formula  space group  case  functional  remark  result
tetragonal FeCu4S5 (iron copper sulfide)  I-4  -  HSE06 hybrid DFT  -  N(E) within ~0.2 eV of E_F 0.271 states/eV per atom; spin polarization near the Fermi level 96.65 %; largest local spin magnetic moment μ_spin 3.659 Bohr magnetons
rhombohedral Al2Pt3Cu2 intermetallic  R3m  -  DFT (PBEsol)  doubtful  N(E) within ~0.2 eV of E_F 0.361 states/eV per atom
tetragonal Pd6NiGa intermetallic  P4/mmm  -  r2SCAN meta-GGA  -  N(E) within ~0.2 eV of E_F 1.444 states/eV per atom
tetragonal YSc2SiC  P4/mmm  -  r2SCAN-L  -  N(E) within ~0.2 eV of E_F 0.473 states/eV per atom
MnNbZn4  F-43m  -  SCAN  -  N(E) within ~0.2 eV of E_F 0.395 states/eV per atom; spin polarization near the Fermi level 30.04 %; largest local spin magnetic moment μ_spin 3.581 Bohr magnetons
tetragonal Sc6In2CN  P4/mmm  +2.25% shear, axes [110] and [001]  r2SCAN meta-GGA  -  N(E) within ~0.2 eV of E_F 0.370 states/eV per atom; E_strain 2.582 meV/atom; τ_shear 2.006 GPa
trigonal SrScIr2Ga2 intermetallic  P-3m1  -  HSEsol  -  N(E) within ~0.2 eV of E_F 0.243 states/eV per atom; arithmetic mean of the Voigt and Reuss shear moduli 48.71 GPa; Young's modulus (Voigt–Reuss–Hill average) 123.8 GPa; elastic constant C11 210.0 GPa; elastic constant C12 93.06 GPa; elastic constant C13 36.92 GPa
cubic Ru3As (ruthenium arsenide)  Pm-3n  constrained to the Fe3As lattice  MS-PBEl  -  N(E) within ~0.2 eV of E_F 1.227 states/eV per atom
orthorhombic W2Nb3Ni intermetallic  Pmmm  -  optB88-vdW  -  N(E) within ~0.2 eV of E_F 0.872 states/eV per atom
tetragonal ordered In0.75Ga0.25As0.75Sb0.25  P4/mmm  -  BEEF-vdW  -  N(E) within ~0.2 eV of E_F 0.593 states/eV per atom
orthorhombic La3Rh2InGa2 intermetallic  Amm2  -  DFT (PBEsol)  -  N(E) within ~0.2 eV of E_F 0.820 states/eV per atom
TaNbCr2Co2  Imm2  -  v2-sregTM  -  N(E) within ~0.2 eV of E_F 1.321 states/eV per atom